Task: estimate the TASK result for an extra carbon atom in an interstitial position near the Al₂O₃/SiC(0001) boundary (4H polytype) (a-Al₂O₃ on 4H-SiC(000-1), C face, interface 2, 0.5 Å into the Al₂O₃, neighbours 1 C, 3 Si at q = +2, 2 Al, 1 C, 1 Si at q = -4) (remark: one site in one model; shallow levels aren't counted; includes a wider rearrangement of the stack; involves a charge that breaks a bond of the interface's own; the defect moves or rebonds away from this site; its depth differs with its charge).
Answer: trap charge state in equilibrium with E_F at E_v of 4H-SiC 2 e and thermodynamically stable charge state with the Fermi level at the 4H-SiC CBM -4 e

Task: estimate the DFT (r2SCAN) result for C on Si's site near the interface of nitrided SiO2 on the polar faces of 4H-SiC (0.7 Å deep on the 4H-SiC side of interface 1, nitrided SiO₂/Si-face 4H-SiC(0001)) (remark: one site in one model; shallow levels aren't counted).
Answer: trap charge state in equilibrium with E_F at E_v of 4H-SiC 1 e and thermodynamically stable charge state with the Fermi level at the 4H-SiC CBM -1 e